Simulation summary

| crystal | space group | method | result |
|---|---|---|---|
| La2AuInTe5 | Cmc2_1 | r²SCAN+rVV10 shifted to the HSE06 gap | refractive index at 589 nm (along a) 4.04; refractive index at 589 nm (along b) 4.28; refractive index at 589 nm (along c) 4.15 |
| Ac3AuO6 | P2/m | r²SCAN shifted to the HSE06 gap | refractive index at 589 nm (at 42° from a) 2.00; refractive index at 589 nm (at 28° from c) 2.21; refractive index at 589 nm (along b) 2.23 |